BaSr2Mn2Si4O14 in C2 | r²SCAN+U | principal component of the electric field gradient at the barium site 8.04 ×10²¹ V/m² | electric field gradient asymmetry η at the barium nucleus 0.44 | absolute value of eQV_zz/h at the barium nucleus 45.9 MHz | position of the highest-frequency peak in the barium NQR spectrum 23.6 MHz | principal component of the electric field gradient at the strontium site -5.86 ×10²¹ V/m² | electric field gradient asymmetry η at the strontium nucleus 0.41
tetragonal Ir4Mg2Sc2B in I4/mmm | DFT (r2SCAN) | CIELAB lightness 78 | a* value 4 | b* (CIELAB color) 8 | colour coordinate C* (CIELAB) 9
monoclinic DyPm2Rb3O6 in C2/m | DFT (r2SCAN) (remark: 4f levels left out) | calculated minimum direct energy gap 4.00 eV
hexagonal MoW3Se2S6 in P-6m2 | r²SCAN+rVV10 | B/G ratio 1.41 | v_l 3.91 km s⁻¹ | transverse elastic wave velocity v_t 2.36 km s⁻¹ | average elastic wave velocity v_m 2.61 km s⁻¹ | Debye characteristic temperature 293 K | κ_min 0.68 W/mK
orthorhombic ReSrKH9 in Pnma | DFT (r2SCAN) | intensity reflection coefficient at 450 nm 10 % | intensity reflection coefficient at 550 nm 18 % | intensity reflection coefficient at 633 nm 19 % | intensity reflection coefficient at 650 nm 22 %
monoclinic CdMgP2O7 in C2 | hybrid DFT (HSE06) | calculated minimum direct energy gap 6.25 eV | calculated E_g^SOC 5.77 eV
LaIrPdGe2 in P4/nmm | DFT (r2SCAN) | bare conduction-electron plasma energy E_p 4.16 eV | minimum unscreened plasma energy over polarizations 2.59 eV | lowest bulk plasmon energy 13.61 eV | Q_LSP (−ε′/ε″) at 633 nm 0.12 | α_s (opaque sample) 46 % | luminous transmittance of a 10 nm thick film 32 %
BaSrNCl in R-3m | r²SCAN+rVV10 | calculated band gap E_g 1.6 eV